Simulation summary

We ran r2SCAN with spin–orbit coupling on Ti2FeP (P21/m) and found that its anisotropy constant K is 0.082 MJ/m³ and its magnetocrystalline anisotropy energy is 0.029 meV per magnetic atom. We ran r2SCAN with spin–orbit coupling on FeAl(BO3)2 (R-3) and found that its mL(Fe) with the spin axis along [0 1 0.01] is 0.016 Bohr magnetons and its mL(Fe) with the spin axis along [1 0.49 0.13] is 0.015 Bohr magnetons. We ran HSE06 with spin–orbit coupling on electrons in LaZr2F11 (Ibam) and found that its Seebeck coefficient α for a doping density of 1e+18/cm³ at room temperature is -686 uV/K, its Seebeck coefficient α for a doping density of 1e+19/cm³ at room temperature is -487 uV/K, its Seebeck coefficient α for a doping density of 1e+20/cm³ at room temperature is -290 uV/K and its Seebeck coefficient α for a doping density of 1e+21/cm³ at room temperature is -104 uV/K. We ran HSE06 with spin–orbit coupling on mobile holes (h⁺) in monoclinic Ti3O5(OH)2 (C2/m, monoclinic) (remark: The holes are so heavy that they may hop rather than move in bands, which the calculation assumes) and found that its highest power factor normalised by the relaxation time at room temperature is 8.4 ×10¹⁰ W/(m K² s). When a Ti dopant on an Al site (Ti(Al)) in monoclinic Al2Si2O7 (C2/c, monoclinic) (in the growth that favours it most) is calculated with r2SCAN with HSE06 band edges, the formation energy with the Fermi level at midgap is 0.45 eV. When Te vacancy in Ge4Te3Se (R3m) is calculated with HSE06 (remark: further charges may be stable), the (0/2−) CTL above the VBM is 0.07 eV and the (0/2−) CTL below the CBM is 0.41 eV. When Sr6ScCr(BO3)6 (R-3) is calculated with r2SCAN with spin–orbit coupling, the anisotropy constant K is -0.0025 MJ/m³ and the magnetocrystalline anisotropy energy is -0.0059 meV per magnetic atom. When monoclinic Y8CoIr2 (C2/m, monoclinic) is calculated with r2SCAN, the magnitude of e²qQ/h at the Ir site is 255 MHz and the highest zero-field quadrupole resonance frequency of the Ir nuclei is 131 MHz. We ran r2SCAN+U on monoclinic Y2CoFeO6 (C2/m, monoclinic) and found that its volume per atom is 10.8 Å³ per atom. We ran HSE06 with spin–orbit coupling on holes in Ca4LuO(BO3)3 (Cm) and found that its Seebeck coefficient α for a doping density of 1e+18/cm³ at 900 K is 802 uV/K, its Seebeck coefficient α for a doping density of 1e+19/cm³ at 900 K is 603 uV/K, its Seebeck coefficient α for a doping density of 1e+20/cm³ at 900 K is 405 uV/K and its Seebeck coefficient α for a doping density of 1e+21/cm³ at 900 K is 206 uV/K. We ran r2SCAN+rVV10 with HSE06 band edges on a film of antifluorite Na2O(111) on rhombohedral GeTe(11-20) (remark: this method missed its lab check) and found that its valence band lineup (Na2O measured from GeTe) is -0.50 eV. When BaCuO2(O2) (P-1) (at 300 K) is calculated with r2SCAN, the heat-capacity-weighted anharmonic linewidth (% of frequency) is 2.5. We ran r2SCAN with spin–orbit coupling on ScZrCoNi (F-43m) and found that its Sc orbital magnetic moment (spin quantization axis along c) is -0.009 Bohr magnetons, its Ni orbital magnetic moment (spin quantization axis along c) is 0.039 Bohr magnetons, its Sc orbital moment for magnetization along the a axis is -0.010 Bohr magnetons and its Zr orbital moment for magnetization along the a axis is 0.002 Bohr magnetons. When Nb on Ti's site in orthorhombic Y2TiO5 (Pnma) (in the growth that favours it most) is calculated with r2SCAN with HSE06 band edges, the formation energy with the Fermi level at midgap is -0.80 eV. When the 197Au Mössbauer spectrum of orthorhombic YAuSnSe3 (Pnma, orthorhombic) is calculated with r2SCAN+rVV10, the ΔEQ(Au) is -3.65 mm/s, the Vzz at the Au nucleus is -33.9 ×10²¹ V/m² and the quadrupole asymmetry parameter for gold is 0.29. When Pd8Au2In (C2/m) is calculated with r2SCAN, the Vzz at the Au nucleus is 0.80 ×10²¹ V/m², the quadrupole asymmetry parameter for gold is 0.33, the magnitude of e²qQ/h at the Au site is 10.6 MHz and the highest zero-field quadrupole resonance frequency of the Au nuclei is 5.37 MHz.